K2AgAuTe2 (space group P-6m2, #187), (11-20)-oriented surface, 9.4 Å thick film | r2SCAN meta-GGA | ionization potential (IP) 4.71 eV